Calculated properties

[DD-RSH-CAM] O6ScY3 (space group #36), yttrium self-interstitial (remark: further charges may be stable): triple donor level (+3/+2) above Ev = 5.00 eV, triple donor level (+3/+2) below Ec = 1.77 eV, double donor level (+2/+1) above Ev = 5.86 eV, double donor level (+2/+1) below Ec = 0.92 eV
[r2SCAN with HSE06 band edges] baddeleyite-type titanium dioxide (space group #14), nitrogen atom occupying an oxygen lattice site, at (0.05, 0.74, 0.54) on a 4e lattice site (remark: further charges may be stable): transition level (+3/+1) above Ev = 1.29 eV, transition level (+3/+1) below Ec = 2.55 eV, transition level (+1/−1) above Ev = 1.37 eV, transition level (+1/−1) below Ec = 2.46 eV
[HSE06] GaMgO4Sc (space group #74), missing scandium atom: triple acceptor level (−2/−3) above Ev = 2.28 eV, triple acceptor level (−2/−3) below Ec = 2.50 eV
[r2SCAN with HSE06 band edges] Ge5Si11 (space group #8), phosphorus atom occupying a germanium lattice site, position 2a, x/a = 0.53, y/b = 0, z/c = 0.61: donor level (+1/0) above Ev = 1.02 eV, donor level (+1/0) below Ec = 0.03 eV